Within the RPA on the bulk modulus (on r2SCAN's orbitals), Zr2Ge in No. 140 is found to have a bulk modulus K calculated within the RPA of 130 GPa.
Within the RPA on the bulk modulus (on r2SCAN's orbitals), Ti3WN4 in Pm-3m is found to have a bulk modulus K calculated within the RPA of 315 GPa.
ZnGeAsP in I212121 was studied in the RPA on the bulk modulus (on r2SCAN's orbitals), where its bulk modulus K calculated within the RPA equals 76.8 GPa.
Within the RPA on the bulk modulus (on r2SCAN's orbitals), CsCl-type RuSi in Pm-3m is found to have a bulk modulus K calculated within the RPA of 266 GPa.
Y4AsS3 in No. 139 was studied in the RPA on the bulk modulus (on r2SCAN's orbitals), where its bulk modulus K calculated within the RPA equals 99.1 GPa.
Within the RPA on the bulk modulus (on r2SCAN's orbitals), AuLaSb2 in No. 129 is found to have a bulk modulus K calculated within the RPA of 78 GPa.
Within the RPA on the bulk modulus (on r2SCAN's orbitals), ZnTi3O in No. 63 is found to have a bulk modulus K calculated within the RPA of 148 GPa.
sulvanite Cu3NbS4 in P-43m was studied in the RPA on the bulk modulus (on r2SCAN's orbitals), where its bulk modulus K calculated within the RPA equals 42.3 GPa.